Simulation summary

Calculations on the CH$_3$C–H bond-breaking step CH$_3$CH* → CH$_3$C* + H* on Al-terminated D023-ZrAl$_3$(110) with RPBE//rev-vdW-DF2 yield an activation energy (E$_a$) relative to the adsorbed reactant state of 1.33 eV.
Calculations on the elementary step HCOOH* → CHOH* + O* on O-covered Ru(10$\bar{1}$5) with 8.9 preadsorbed O atoms per nm² (supercell area of 1.35 nm²) with r²SCAN+rVV10//rev-vdW-DF2 (remark: the same calculation in rev-vdW-DF2 missed its lab check on clean surfaces' barriers; the barrier may be too high, as the path starts above the reactants' lowest state; the layer rearranges into a higher form than its reference, and a lower one may exist; the search may have missed a lower arrangement of the layer) yield an activation energy (E$_a$) relative to the adsorbed reactant state of 1.83 eV, an apparent activation barrier, referenced to the gas-phase reactant of 0.64 eV and a change in apparent activation energy relative to the clean surface, both measured from the gas phase of 1.38 eV.
With RPBE//rev-vdW-DF2, we obtain for the surface reaction SiH$_3$N(CH$_3$)$_2$_ad → SiH$_2$N(CH$_3$)$_2$_ad + H_ad on Si-terminated TaSi$_2$(10$\bar{1}$2) in the presence of 7.9 coadsorbed Br per nm² (supercell area of 1.53 nm²) (remark: the surface itself rearranges; an adsorbed state may be short-lived; it may split as it lands; the layer has a lower arrangement that the search missed; the layer rearranges into a higher form than its reference, and a lower one may exist; may include a further rebuilding of the surface; the reactant is unbound in this method, so this means little) an activation energy (E$_a$) relative to the adsorbed reactant state of 2.24 eV.
With optB88-vdW//rev-vdW-DF2, we obtain for the reaction Al(N(CH3)2)3* → Al(N(CH3)2)2* + N(CH3)2* on Al-terminated θ-CuAl2(001) precovered with 2.2 Me-amd per nm² (1.83 nm² cell, Me-amd: N,N'-dimethylacetamidinate) (remark: the same calculation in rev-vdW-DF2 missed its lab check on clean surfaces' barriers; the layer rearranges into a higher form than its reference, and a lower one may exist; the layer has a lower arrangement that the search missed) an activation energy (E$_a$) relative to the adsorbed reactant state of 1.17 eV.
Calculations on Si$_3$H$_8$* → SiH$_3$SiH$_2$SiH$_2$* + H* on Br-precovered, Si-terminated tetragonal WSi$_2$(112) (6.4 Br/nm²) (supercell area of 1.24 nm²) with optB88-vdW//rev-vdW-DF2 (remark: the same calculation in rev-vdW-DF2 missed its lab check on clean surfaces' barriers; the surface itself rearranges; the layer has a lower arrangement that the search missed; the layer rearranges into a higher form than its reference, and a lower one may exist; the saddle is mainly another motion than the bond's breaking) yield an activation energy (E$_a$) relative to the adsorbed reactant state of 1.42 eV.
With r²SCAN+rVV10//rev-vdW-DF2, we obtain for SiHCl$_3$(ads) → SiHCl$_2$(ads) + Cl(ads) on Me-amd-precovered (3.2 nm⁻²) Co/Si-terminated CoSi(100) (1.56 nm² cell, Me-amd: N,N'-dimethylacetamidinate) (remark: the same calculation in rev-vdW-DF2 missed its lab check on clean surfaces' barriers; the layer has a lower arrangement that the search missed; the barrier may be too low, as DFT didn't follow the whole path; the slab's lower magnetic state isn't used) an activation energy (E$_a$) relative to the adsorbed reactant state of 0.74 eV and an apparent activation barrier, referenced to the gas-phase reactant of 0.14 eV.
Calculations on CH$_2$C(O)CHC(CH)O* → CH$_2$C(O)CHC(C)O* + H* on Rh(100) with optB88-vdW//rev-vdW-DF2 (remark: the same calculation in rev-vdW-DF2 missed its lab check) yield an activation energy (E$_a$) relative to the adsorbed reactant state of 0.71 eV.
With rev-vdW-DF2, we obtain for the surface step SiH$_3$CH$_3$* → CH$_3$* + SiH$_3$* on Si-terminated C54-TiSi$_2$(111) with a preadsorbed C$_6$H$_6$ coverage of 1.7 nm⁻² (supercell area of 1.82 nm²) (remark: this method missed its lab check on clean surfaces' barriers; an adsorbed state may be short-lived) an activation energy (E$_a$) relative to the adsorbed reactant state of 0.82 eV.
With rev-vdW-DF2, we obtain for Mo(cyclo-CCHCHCHCH)(CO)2(NO)* → Mo(CO)2(NO)* + cyclo-CCHCHCHCH* on Mo(110) (remark: this method missed its lab check; a ligand is bound by another atom than usual; an adsorbate's ring lies on the surface, and has nearly left its metal; the barrier may be far too high, as the path may not begin at the reactant's lowest pose) an activation energy (E$_a$) relative to the adsorbed reactant state of 1.35 eV.
Calculations on Ru(CO)$_3$* → Ru(CO)$_2$* + CO* on Al/Ru-terminated RuAl(110) with rev-vdW-DF2 (remark: this method missed its lab check) yield an activation energy (E$_a$) relative to the adsorbed reactant state of 0.09 eV.
Calculations on Ni–I bond cleavage in adsorbed NiI, leaving Ni* and I*, on Ni$_2$Al$_3$(10$\bar{1}$1) with Al termination with rev-vdW-DF2 (remark: this method missed its lab check) yield an activation energy (E$_a$) relative to the adsorbed reactant state of 0.40 eV.
Calculations on CH$_3$CH$_2$CH$_2$_ads → CH$_3$CHCH$_2$_ads + H_ads on aluminum-terminated NiAl(100) with r²SCAN+rVV10//rev-vdW-DF2 (remark: the same calculation in rev-vdW-DF2 missed its lab check; the barrier may be too low, as DFT didn't follow the whole path) yield an activation energy (E$_a$) relative to the adsorbed reactant state of 0.96 eV.